Simulation summary

WMoO6 [P4mm] (+0.8% uniaxial strain along [100]) was studied in DFT (PBE), where its lattice constant c equals 4.093 Å, its density equals 5.376 g/cm³, its mean distance to the nearest neighbour equals 1.817 Å, its shortest distance from O to its first shell of neighbours equals 1.710 Å, its longest distance from O to its first shell of neighbours equals 1.911 Å and its mean transverse strain equals -0.349 %.

Within DFT-LDA, In5P2As2Sb [Imm2] is found to have a volume of 27.5 Å³/atom.

gamma-In2S3 (-1% biaxial strain in the (0001) plane) was studied in GW (G₀W₀@LDA), where its computed smallest direct gap equals 1.813 eV. In the lab, unstrained In2S3 (β, I41/amd) shows a smallest direct gap of 2.03 eV (300 K, optical).

InVP2Br2 [P-6m2] (+1% biaxial strain in the (0001) plane) was studied in DFT-LDA, where its density of states within about 0.2 eV of the Fermi level equals 0.586 states/eV per atom, its energy relative to the unstrained cell equals 1.802 meV/atom and its mean in-plane stress, positive in tension equals 1.297 GPa.